Calculated properties

At the r²SCAN level, interstitial H neighboring a C vacancy defect in 4H-silicon carbide (4H polytype, charge 0, Cs symmetry) shows a length of the shortest H–Si bond at the defect center in a supercell of 96 lattice sites with single-k-point sampling of 1.607 Å and a total spin moment m_spin of 1 Bohr magnetons.
At the GGA-PBEsol level, rutile TiO₂ with 2 Ga_Ti and 2 Li_i per 8-f.u. cell (lowest arrangement found, stress-free, space group C2, the ideal rutile cell's axes a ≤ b) (remark: the same calculation in PBEsol on the r2SCAN+rVV10 structure missed its lab check; functionals give different forms of the rutile cell) shows an aa component of the electronic dielectric tensor of 5.06, an electronic dielectric constant ε_∞ along b of 4.86 and an optical-frequency dielectric constant for E ∥ c of 6.32.
According to HSE06 on r2SCAN geometries, an In atom (bonded to 6 O at 2.06 to 2.36 Å) in amorphous In-Zn-O with In:Zn = 5:1 (defect-free, quenched sample 1) (remark: such values missed their lab check, which had only other elements; a learned potential made the glass) has a ¹¹⁵In NMR quadrupolar coupling parameter C_Q of -270 MHz.
At the transition-state theory on r2SCAN+rVV10 level, RuO4 adsorbed on a full inhibitor layer of butylphosphonic acid (bound by BuPO3H2 + OH* → PC4H10O3* + H2O; 3.4 per nm²), less one molecule per cell, on amorphous SiO₂ with 4.1×10¹⁴ OH/cm² (1.45 nm² cell) (remark: not checked against measurements; one patch of a glass that a learned potential made; the slab has a lower form; with estimated vibrations) shows an Arrhenius E_a for molecular desorption at 250 °C of 0.54 eV, a log10 A (s⁻¹), molecular desorption, 250 °C of 15.4, a log10(k_des/s⁻¹) for molecular desorption at 150 °C of 9.0, a log10(k_des/s⁻¹) for molecular desorption at 250 °C of 10.2 and a log10(k_des/s⁻¹) for molecular desorption at 350 °C of 11.1.
At the ωB97M-V//ωB97X-D3(BJ) level, gaseous HfH(iPr)3 (name: hydridotriisopropylhafnium) (remark: not checked against measurements; the ion is at best metastable) shows an adiabatic electron affinity (AEA) of -0.14 eV and a vertical detachment energy of the anion of 0.48 eV.
According to PBEsol (partly with r2SCAN force constants) + T-matrix and Boltzmann transport, a Bi-for-Mg substitution in B1 magnesia (charge +1, no free-carrier scattering, 1e20 defects/cm³) (remark: the same calculation in r2SCAN missed its lab check on dopants that give free carriers; the defect's scattering is probably a little low) has a lattice thermal conductivity (T = 300 K, boundary mean free path Λ_b = 20 nm) of 15.2 W m⁻¹ K⁻¹, a lattice thermal conductivity (T = 300 K, boundary mean free path Λ_b = 100 nm) of 21.8 W m⁻¹ K⁻¹ and a lattice thermal conductivity (T = 300 K, boundary mean free path Λ_b = 1000 nm) of 26.9 W m⁻¹ K⁻¹.
According to transition-state theory on optB88-vdW//r2SCAN+rVV10, WF6 adsorbed on a full inhibitor layer of butanethiol (bound by BuSH → C4H9S* + ½ H2; 5.6 per nm²) on bare TiN(100) surface (1.78 nm² cell) (remark: not checked against measurements; its electronic state is in doubt; the reference layer relaxed to a lower form; with estimated vibrations) has an Arrhenius E_a for molecular desorption at 400 °C of 0.41 eV, a log10(k_des/s⁻¹) for molecular desorption at 250 °C of 11.5, a log10(k_des/s⁻¹) for molecular desorption at 400 °C of 12.4 and a log10(k_des/s⁻¹) for molecular desorption at 550 °C of 13.0.
At the rev-vdW-DF2 on r2SCAN+rVV10 geometries level, a single Ru adatom on free-standing graphene containing a reconstructed V2(555-777) divacancy (remark: the same calculation in r2SCAN+rVV10 missed its lab check) shows a maximum binding energy over all sites, relative to the free atom (positive = bound) of 3.37 eV, a saddle-point energy for passing through, measured from the free-atom limit of -0.40 eV, an energy of the lowest-energy site referenced to the adatom on the pristine sheet of -1.55 eV and a relative energy of the pass-through transition state (zero: adatom on pristine sheet) of 1.42 eV.
At the r2SCAN on HSE06 geometries level, a Pt-for-Ga substitution in IGZO (P2/m, no. 10) (Ga and Zn ordered in rows, charge 0, spin 1/2, about Cs symmetry, nucleus: O with 2 Ga at 1.88 to 2.15 Å and 2 Zn at 1.99 Å, 3.61 Å from the atom with the most spin) (remark: the sign means little, as η is near 1) shows an electric quadrupole interaction constant eQV_zz/h of O-17 of -2.39 MHz.
According to harmonic transition-state theory on rev-vdW-DF2, the bond scission O₃(a) → O₂(a) + O(a) on Ru(0001) with an ethylbenzene adlayer of 1.3 molecules/nm² (1.59 nm² cell, PhEt: ethylbenzene) (remark: this method missed its lab check on clean surfaces' barriers; an adsorbed state may be short-lived; no saddle, as the path falls straight to the products; may be too fast, as any rise to the separated fragments isn't counted; a reactant or product has no intact minimum) has a log10 of the reverse rate coefficient in s⁻¹ per surface site at 300 °C, for unit coverages of the reacting species of -13.8.
At the rev-vdW-DF2 level, the hydrogenation of hfac* by H₂O* to hfacH* and OH* on Cu(111) (Hhfac: hexafluoroacetylacetone (enol), hfac: hexafluoroacetylacetonate) shows a length of the breaking O-H bond in the transition state of 1.32 Å, a TS O···H distance (bond formation) of 1.15 Å, a rigid-slab imaginary frequency at the first-order saddle point, given as a positive number of 716 cm⁻¹, a q_Bader(ads) at the TS of -1.17 e and a ZPE(TS) − ZPE(reactant state) of -0.11 eV.
According to dielectric-dependent range-separated hybrid r2SCAN, Bi on W's site in free-standing monolayer 2H-WS2 (remark: such values missed their lab check) has a (+/0) CTL above the VBM of 0.49 eV, a (+/0) CTL below the CBM of 2.44 eV, a (+1/0) transition level referenced to vacuum of -5.94 eV, a (0/-) CTL above the VBM of 1.45 eV, a (0/-) CTL below the CBM of 1.48 eV and a (0/-1) transition level referenced to vacuum of -4.98 eV.
According to ωB97M-V//PBE0-D3(BJ), the gas-phase reaction SiMe3(OEt) + HF → SiMe3F + EtOH (remark: not checked against measurements) has a reaction enthalpy ΔH_r at T = 298 K of -45.0 kJ/mol, a reaction free energy at 298 K and 1 bar of -50 kJ/mol, a reaction free energy at 500 K and 1 bar of -56 kJ/mol and a reaction free energy at 700 K and 1 bar of -61 kJ/mol.
According to HISS, an interstitially incorporated H₂ molecule in amorphous gallium-zinc oxide (Ga:Zn molar ratio of 5:1) (mean over sites beside voids, Fermi level at the conduction band minimum, against H2 gas) (remark: a learned potential made the glass; not checked against measurements) has a formation energy of molecular H₂ (q = 0) of 0.24 eV.
At the r²SCAN level, Ir (Fm-3m) (in tension along [111], other stresses relaxed) (remark: not checked against measurements; approximate; only a few wavevectors were tested) shows a critical true stress σ_c (phonon instability occurs first) of 37.3 GPa and an engineering strain at which the crystal first becomes unstable in tension of 7.5 %.
According to B3LYP-D4/C-PCM with no outer waters, aqueous [GeF3(OH)2]⁻ (trigonal bipyramidal, singlet) has a shortest bonded Ge–F distance of 1.787 Å, a longest Ge–F bond distance of 1.856 Å and a germanium–hydroxide bond length of 1.793 Å.